First-principles data

ZrPd₁₂Bi₃ in P4/mmm, neutral Oᵢ center, 32-atom cell, μi = μi(pure element) | r²SCAN+D3(BJ)-ATM (remark: doubtful: it includes the strain energy of another functional's geometry) | E_form: -1.24 eV
BaVSnF₆ in P1, neutral Va_F center (site 5 of 6), 27-atom cell, μi = μi(pure element) | vdW-DF2 (remark: doubtful: it includes the strain energy of another functional's geometry) | E_form: 4.90 eV
KSrBrI₂ in Cmcm, neutral v_I center, 30-atom cell, μi = μi(pure element) | r²SCAN+rVV10 (remark: doubtful: it includes the strain energy of another functional's geometry) | E_form: 4.21 eV
Ti₂W₂N₃ in I4/mmm, neutral Wᵢ center, 35-atom cell, μi = μi(pure element) | DFT-PBEsol | E_form: 9.76 eV
Sn₂Si₄C₅Ge in P2, neutral v_C center (site 2 of 3), 48-atom cell, μi = μi(pure element) | TM (remark: doubtful: it includes the strain energy of another functional's geometry) | E_form: 1.21 eV
ordered GaTe₀.₅Se₀.₅ in P-6m2, neutral v_Te center, 32-atom cell, μi = μi(pure element) | rev-vdW-DF2 | E_form: 2.14 eV
CdSnZn2O4 in Pm, neutral Cd-on-Zn antisite (site 2 of 2), 32-atom cell, from the pure elements | HSE06+D3(BJ) (remark: doubtful: it includes the strain energy of another functional's geometry) | E_form: 1.11 eV
Cd4Hg3Se3Te4 in Cm, neutral Se vacancy (site 2 of 3), 42-atom cell, from the pure elements | r²SCAN+SOC (remark: doubtful: it includes the strain energy of another functional's geometry) | E_form: 2.20 eV
Al₆N₂P₃As in Cm, neutral P_N center (site 2 of 2), 36-atom cell, μi = μi(pure element) | PET-MAD-S 1.6 (machine-learned potential) | E_form: 1.21 eV
HfSeTe, neutral Hf vacancy (next to 4 Se and 2 Te) in a sheet, 27-atom cell, from the pure elements | r²SCAN+D3(BJ) | E_form: 5.58 eV
Y₃Sc₂Al₃O₁₂ (yttrium scandium aluminum garnet) in Ia-3d, neutral Sc_Y center, 80-atom cell, μi = μi(pure element) | PET-OMat-S (machine-learned potential) | E_form: 1.05 eV
VMoNbS₆, neutral Va_S center (next to 1 Mo and 2 Nb) in a sheet, 27-atom cell, μi = μi(pure element) | PET-OMat-S (machine-learned potential) | E_form: 2.60 eV
Sn₃Ge₃Se₂Te₄ in P1, neutral v_Te center (site 3 of 4), 24-atom cell, μi = μi(pure element) | DFT (r2SCAN) (remark: doubtful: it includes the strain energy of another functional's geometry) | E_form: 2.11 eV
Ge₇C in P-43m, neutral v_C center, 32-atom simulation cell, C-rich chemical potentials | DFT (r2SCAN) | E_form: 0.15 eV
Ag₂Cu₂Al₃ in R3m, neutral v_Ag center (next to 9 Ag and 3 Cu), 28-atom cell, μi = μi(pure element) | DFT (r2SCAN) | E_form: 0.87 eV
Y₃N₂ in R-3m, neutral v_Y center (3-fold site), 35-atom simulation cell, N-rich chemical potentials | DFT-PBEsol | E_form: 0.36 eV
Mg₃Ni₄P₄ in C2/m, neutral Bᵢ center, 33-atom cell, μi = μi(pure element) | PET-OMat-S (machine-learned potential) | E_form: 1.56 eV
Ti3Pt5 in P4/mmm, neutral Pt vacancy (next to 5 Pt and 5 Ti), 32-atom cell, Pt-rich | hybrid DFT (HSE06) (remark: doubtful: it includes the strain energy of another functional's geometry) | E_form: 2.24 eV
Ti5Ta5Si6 in Amm2, neutral Ta vacancy (next to 5 Si, 6 Ta and 4 Ti), 32-atom cell, from the pure elements | DFT (r2SCAN) | E_form: 3.24 eV
TaWMoSe₆ in Cm, neutral Mo_Se center (site 3 of 6), 27-atom cell, μi = μi(pure element) | r²SCAN+rVV10 | E_form: 4.20 eV
BaZn₂Al in R-3m, neutral v_Al center, 32-atom cell, μi = μi(pure element) | MACE-MPA-0 (machine-learned potential) | E_form: 0.95 eV
Sc2In3GaN6 in Pm, neutral N vacancy (next to 5 In and 1 Sc), 24-atom cell, from the pure elements | r²SCAN+D3(BJ)-ATM | E_form: 2.25 eV
Y₂NiAl₈ in P4/mmm, neutral v_Al center (site 2 of 3), 33-atom cell, μi = μi(pure element) | optB88-vdW (remark: doubtful: it includes the strain energy of another functional's geometry) | E_form: 1.40 eV
Mo3Co2N in P4132, neutral N vacancy, 24-atom cell, from the pure elements | r²SCAN+rVV10 | E_form: 2.17 eV